PBEsol predicts that orthorhombic CoNi2Si6(131) surface (space group Cmcm) (without spin polarization) has a work function φ of 4.9 eV.
r2SCAN's bands fitted to HSE06's (with spin-orbit coupling) predicts that Ba3SiO (space group I4/mcm) (temperature: 300, bands: hse06, doping: 20) has a band gap (+) or band overlap (−) of the band structure used, in HSE06 with SOC of 0.42 eV.
r2SCAN predicts that NdZrCrB6 (space group Pbam) has a heat of formation of -0.7 eV per atom.
As measured, AlP (F-43m) has a formation enthalpy of -166.5 kJ/mol (single crystal, 298 K). HSE06 predicts that zinc-blende AlP has a heat of formation of -0.7 eV per atom.
r2SCAN gives PdPtSe2 (space group P42/m) a V/N of 20 Å³ per atom.
HSE06 predicts that Na2Mo2O7 (space group C2/m) has a magnetization M of 0.0 μB per atom.
r2SCAN, from the Fermi surface gives tetragonal Pt2Ag4Ga (space group I4/mmm) a mean intraband plasma frequency of 7.43 eV.
Boltzmann equation in r2SCAN+rVV10 predicts that CsHgGaTe3 (space group C2/c) (temperature: 300) has a lattice thermal conductivity (κ_xx + κ_yy + κ_zz)/3 at room temperature (r2SCAN, BTE) of 0.30 W/(m K), a r2SCAN BTE phonon thermal conductivity κ_ph in the direction of poorest heat conduction at room temperature of 0.19 W/(m K), a lattice thermal conductivity anisotropy ratio κ_max/κ_min at room temperature (BTE, r2SCAN) of 1.93, a mean fractional phonon linewidth ⟨Γ/ω⟩ at room temperature from vdW-corrected r²SCAN of 6.4 % and an off-diagonal share of the phonon thermal conductivity at room temperature (r2SCAN including dispersion interactions) of 43 %.
r2SCAN predicts that MoSi2N4 (space group P63/mmc) has a heat of formation of -1.1 eV per atom.
HSE06, on the structure from r2SCAN+U gives orthorhombic MoO(OH) (space group Pmn2_1) a clamped-ion dielectric permittivity ε(∞) of 5.04.
Boltzmann equation in r2SCAN gives MgPt3O6 (space group Cmmm) (temperature: 300) an avg. lattice thermal conductivity (LTC) at room temperature with the r2SCAN meta-GGA of 30.0 W/(m K), a r2SCAN BTE phonon thermal conductivity κ_ph in the direction of poorest heat conduction at room temperature of 22.00 W/(m K), a lattice thermal conductivity anisotropy ratio κ_max/κ_min at room temperature (BTE, r2SCAN) of 1.70, a mean relative phonon linewidth at room temperature (BTE, r2SCAN) of 1.00 % and a relative coherence contribution to the lattice thermal conductivity at room temperature (BTE, r2SCAN) of 1.00 %.
r2SCAN0 gives monoclinic Ge2Si5As5 (space group P2/m) a V/N of 24 Å³ per atom.
HSE06 gives orthorhombic Ca2Ta2O7 (space group Imma) a computed min. direct gap of 5.07 eV.
r2SCAN+rVV10 predicts that trigonal KCu3S2 (space group P-3m1) has a pressure derivative of the average refractive index (dn/dP) of 64.97 10⁻³ per GPa, a maximum stress-optic coefficient of 56.85 per TPa, a maximum acousto-optical figure of merit n⁶p²/(ρv³) for longitudinal sound waves of 165.26 10⁻¹⁵ s³/kg and a highest value of the Brillouin figure n⁷p²/(ρv) of 2646 10⁻⁹ m² s/kg.
Boltzmann equation in the hybrid HSE06 predicts that tetragonal BiNiO4 (space group I4_1md) (temperature: 300) has an avg. phonon linewidth/frequency (300 K, BTE, HSE06) of 1.34 %.
r2SCAN, of the electrons alone, at long wavelengths predicts that orthorhombic MgAl3GeN5 (space group Pmn2_1) has an optical anisotropy Δn of 0.044 and a refraction index of 2.091.